{"compound": "the Σ75 (7-51)[11-2] symmetric tilt grain boundary in fcc Al", "method": "r2SCAN + Landauer transport", "remark": "this method missed its lab check", "areal resistance [fΩ m²]": 0.365, "⟨R⟩, average electron reflection probability [%]": 33.5, "ballistic Landauer conductance per unit area [×10¹⁵ S/m²]": 0.9192}
{"compound": "gaseous MoCl3I", "system": "name: trichloroiodomolybdenum", "method": "B2GP-PLYP-D3(BJ)//ωB97X-D3(BJ)", "remark": "not checked against measurements; probably a little low, as the bonds to iodine come out too short", "E(neutral) − E(anion) with both at the neutral equilibrium geometry [eV]": 1.93, "anion VDE [eV]": 3.27}
{"compound": "single Co adatom at a close-packed step of Cu(100)", "method": "r2SCAN+rVV10", "nearest-neighbor Cu distance at the step foot [angstrom]": 2.39, "Bader atomic charge at the step foot [e]": 0.18, "Hirshfeld local magnetic moment magnitude at the bottom of the step [μ_B]": 2.08}
{"compound": "reaction Ru(Me-amd)2(CO)2* → Ru(Me-amd)2(CO)* + CO* on Ru(0001) precovered with 10.1 H per nm²", "system": "1.59 nm² cell, Me-amd: N,N'-dimethylacetamidinate", "method": "harmonic transition-state theory on r2SCAN+rVV10//rev-vdW-DF2", "remark": "the same calculation in rev-vdW-DF2 missed its lab check on clean surfaces' barriers; the search may have missed a lower arrangement of the layer; may be too fast, as any rise to the separated fragments isn't counted", "log10(kf/s⁻¹) at 200 °C": 8.6, "log10(kf/s⁻¹) at 300 °C": 9.2, "log10(kf/s⁻¹) at 400 °C": 9.6}
{"compound": "single Ru adatom on a coherently strained Ta bilayer on a substrate of Mo(110)", "method": "r2SCAN+rVV10", "remark": "this method missed its lab check on metal adatoms; the added element's arrangement is assumed", "Ead, free-atom reference (negative for exothermic adsorption) [eV]": -6.602}
{"compound": "N2H4 on F/Ir(111) at an F precoverage of 7.8 atoms/nm²", "system": "1.03 nm² of surface per periodic cell", "method": "RPBE//rev-vdW-DF2", "remark": "the same calculation in rev-vdW-DF2 missed its lab check on clean surfaces", "adsorption energy (negative values indicate binding) [eV]": -2.65, "shift in adsorption energy vs. the clean surface (positive if weaker) [eV]": -1.91}
{"compound": "decomposition of chemisorbed or physisorbed CH3CO to surface-bound CH3C and O on Co/Si-terminated CoSi2(110)", "method": "optB88-vdW//rev-vdW-DF2", "remark": "not checked against measurements", "ΔrE for separately adsorbed species [eV]": -1.16}
{"compound": "H2 adsorbed on Al/Ni-terminated NiAl(110) precovered with 7.5 Al(CH3) per nm²", "system": "0.94 nm² cell", "method": "r2SCAN+rVV10//rev-vdW-DF2", "remark": "the same calculation in rev-vdW-DF2 missed its lab check on clean surfaces", "adsorption energy (negative values indicate binding) [eV]": -0.05, "shift in adsorption energy vs. the clean surface (positive if weaker) [eV]": -0.01}
{"compound": "wurtzite AlN", "system": "Al_{N}, charge 0, spin 1, about C3v symmetry, nucleus: N with 4 Al at 1.85 to 1.90 Å, 3.1 Å from the atom with the most spin, mean of 3 alike", "method": "HSE06 hybrid DFT", "site-projected net spin of p character (PAW sphere) [electrons]": 0.009}
{"compound": "(101)-oriented α-cristobalite SiO2 with a single-silanol surface concentration of 4.9 × 10¹⁴ cm⁻²", "system": "surface O atom (bonded to H, and to C of the adsorbate; accepting an H bond from O, donating an H bond to O; 1.0 Å above the adsorbate-free surface's top heavy atom) beside reacted C2H2 (turned into C2H3O (with OH from the slab, on Si)), surface concentration Γ = 0.61 nm⁻²", "method": "PBEsol ΔSCF on r2SCAN+rVV10 geometries", "remark": "its lab check passed, but had no case like this; other products may be lower", "oxygen 1s ionisation energy referred to the adsorbate-free surface's vacuum level after calibration against a single measured line [eV]": 538.98, "O 1s binding energy shift relative to the substrate peak [eV]": 1.04}
{"compound": "bare RuAl(110) surface", "system": "surface Ru atom (bonded to 6 Al and 4 Ru, and to F of the adsorbate; level with the adsorbate-free surface's top heavy atom; one of 2 alike) beside reacted SiF4 (split into F3Si (on Ru) and F (on Al and Ru)), surface concentration Γ = 1.00 nm⁻²", "method": "PBEsol ΔSCF on r2SCAN+rVV10 geometries", "remark": "its lab check passed, but had no case like this; its calibration, in a metal, may not carry over; other products may be lower", "Ru 3d5/2 XPS peak position on a Fermi-referenced binding-energy scale calibrated with one measured line [eV]": 278.56}
{"compound": "monoclinic HfO2", "space_group": "P21/c", "system": "Fe on Hf's site, charge +2, spin 3, about C1 symmetry, nucleus: O with 3 Hf at 2.14 to 2.21 Å, 2.91 Å from the atom with the most spin", "method": "DD-PBE0 on HSE06 geometries", "remark": "a lower, rearranged state exists", "¹⁷O A_iso [MHz]": -7.62, "¹⁷O anisotropic HFCC A_aniso (A∥ = A_iso + 2A_aniso) [MHz]": -19.7, "eQV_zz/h at the ¹⁷O nucleus [MHz]": -12.4, "atomic spin population (Voronoi partitioning) [electrons]": 0.752}
{"compound": "gaseous GaMe2(NHtBu)⁻", "system": "doublet, anion of: (tert-butylamido)dimethylgallium", "method": "ωB97X-D3(BJ)", "remark": "the ion is at best metastable", "center–ligand internuclear distance R(Ga–C) [angstrom]": 2.031, "gallium–nitrogen distance [angstrom]": 1.944, "angle between two Ga–C bonds [°]": 112, "smallest carbon–gallium–nitrogen angle [°]": 103, "widest angle at gallium between Ga–C and Ga–N bonds [°]": 111}
{"compound": "ordered Hf0.5Zr0.5O2", "space_group": "Pc", "system": "C_{O}–N_{O}, polar orthorhombic phase, Hf and Zr in alternate (001) planes, charge -1, on the O site with 2 Hf at 2.12 to 2.24 Å and 2 Zr at 2.15 to 2.26 Å and the O site with 2 Zr at 2.04 to 2.16 Å and 1 Hf at 2.13 Å, atom: C with 1 N at 1.52 Å, 4 Zr at 2.21 to 2.88 Å and 2 Hf at 2.31 to 2.90 Å, part of the defect", "method": "PBEsol ΔSCF on r2SCAN geometries", "remark": "such values missed their lab check", "C 1s binding energy minus that of carbon substituting for oxygen in charge state -2 [eV]": 2.25}
{"compound": "gaseous Cr(CO)6", "system": "name: hexacarbonylchromium", "method": "PBE0-D3(BJ)//ωB97X-D3(BJ)", "remark": "the double hybrid and the other functionals disagree", "adiabatic IP [eV]": 8.28}
{"compound": "a-In–Ga–Zn–O with cation ratio In:Ga:Zn = 2:1:3", "system": "O atom (bonded to 1 In and 2 Zn; 4.00 Å from the defect) at an O vacancy holding one H (charge -1; as H on metal; the missing O was bonded to 1 In, 2 Ga and 1 Zn; nearest metals Ga at 1.3 Å, In at 1.7 Å, Zn at 2.7 Å, Ga at 3.1 Å and Zn at 3.3 Å)", "method": "HSE06 on r2SCAN geometries", "remark": "such values missed their lab check; a learned potential made the glass; metals trap two of the electrons, and in HSE06 such forms are almost never as stable as charge +1", "¹⁷O QCC (C_Q) [MHz]": 5.27}
{"compound": "dissociation of adsorbed Cu(P(CH3)3) into adsorbed Cu and adsorbed P(CH3)3 on Al-terminated θ-CuAl2(001)", "method": "harmonic transition-state theory on r2SCAN+rVV10//rev-vdW-DF2", "remark": "the same calculation in rev-vdW-DF2 missed its lab check on barriers", "log10(kf/s⁻¹) at 200 °C": 2.9, "log10(kf/s⁻¹) at 300 °C": 4.6, "log10(kf/s⁻¹) at 400 °C": 5.8}
{"compound": "Ti–O bond scission in TiF3-OTi(OH)3, a molecular model of TiO2, via acidic hydrolysis with H3O⁺ in water", "system": "microsolvated by 3 additional H2O, c(etchant) = 1 mol/L, bond hydrolysis", "method": "LC-ωPBE-D3(BJ)/SMD//B3LYP-D4", "remark": "this method missed its lab check; probably too high, as the hydronium must stay beside the bond; the metal has fewer neighbors than in many solids, so may react far more easily than its film; the metal may hold too few waters; ωB97M-V's barriers on metals are below measured ones; forms with a further bridge, which can be much lower, were left out", "effective activation Gibbs energy at 25 °C (maximum rise above the lowest preceding minimum, reactants included) [kJ mol⁻¹]": 51.1, "log10 of the Eyring rate constant per bond (s⁻¹) at 25 °C and 1 M etchant": 3.8}
{"compound": "InGaZnO4 with an amorphous structure", "system": "O atom (bonded to 1 In and 2 Ga; 3.66 Å from the defect) at an O vacancy (charge 0; the missing O was bonded to 1 In, 2 Ga and 1 Zn; nearest metals In at 1.6 Å, Zn at 2.0 Å, Ga at 2.3 Å, Ga at 2.5 Å and Ga at 2.8 Å)", "method": "r2SCAN meta-GGA", "remark": "not checked against measurements; a learned potential made the glass; with the core hole its sign may differ", "O 1s binding energy shift in the initial-state approximation, relative to the O mean in the pristine film [eV]": 0.17, "initial-state chemical shift of the O 1s XPS binding energy from the same atom's defect-free value [eV]": 0.00}
{"compound": "the gas-phase dissociative electron attachment e⁻ + ZnMe(StBu) → ZnMe⁻ + StBu", "method": "r2SCAN-D4//ωB97X-D3(BJ)", "remark": "not checked against measurements", "thermodynamic energy threshold E_thr at 0 K [eV]": 2.68}
{"compound": "WF6* → WF5* + F* on the Si-terminated tetragonal WSi2(112) surface", "method": "rev-vdW-DF2", "remark": "this method missed its lab check; the saddle is mainly another motion than the bond's breaking", "activation barrier relative to the adsorbed reactant [eV]": 0.08, "transition-state level on the energy profile, with the gas-phase reactant as zero [eV]": -0.89}
{"compound": "alpha-Al2O3", "system": "diffusion of the Zn_{Al}-V_{Al} complex, path: the lowest for long-range travel along one line, charge -4", "method": "r2SCAN meta-GGA", "remark": "the pair may not be bound; a rival form or path lies close; not checked against measurements", "lowest principal value of the elastic dipole difference, saddle point minus orientation-averaged ground state (positive = expansive) [eV]": -0.3, "intermediate principal value of the saddle-point elastic dipole tensor relative to the orientation-averaged ground state (positive = expansive) [eV]": 4.3, "largest eigenvalue of ΔPij = Pij(saddle) − ⟨Pij(ground state)⟩ averaged over orientations (positive for lattice expansion) [eV]": 16.9}
{"compound": "slab model of the monoclinic HfO2 (-111) surface (P21/c, free-standing, 6 cation layers)", "system": "2 substitutional Nd (Hf site, second cation layer) and 1 V_O per 44 Å² supercell, clean slab", "method": "r2SCAN on r2SCAN+rVV10 geometries", "remark": "not checked against measurements", "solution energy (taking up hexagonal Nd2O3 and giving off monoclinic HfO2) [eV per Nd]": 0.655, "change in E_vac(dopant side) − E_vac(far side) due to doping [eV]": 0.08}
{"compound": "ZnTe", "space_group": "F-43m", "system": "C on Zn's site", "method": "r2SCAN+rVV10 with HSE06 band edges", "remark": "a charge may not be stable; a further charge may be stable", "highest thermodynamically stable charge state [e]": 2}